First-principles data

| formula | space group | method | remark | electron effective mass [m₀] |
|---|---|---|---|---|
| Cd$_3$MgSSe$_3$ | Cm, no. 8 | DFT (LDA) | - | 0.09 |
| La$_2$OSe$_2$ | Cmcm, no. 63 | vdW-DF-cx | - | 0.52 |
| Bi$_2$HgRb$_2$Cs$_2$ | R-3m, no. 166 | DFT (LDA) | doubtful: the gap is so narrow that the bands may be inverted | 0.22 |
| CuAgCs$_2$O$_4$ | Amm2, no. 38 | DFT (LDA) | doubtful | 2.70 |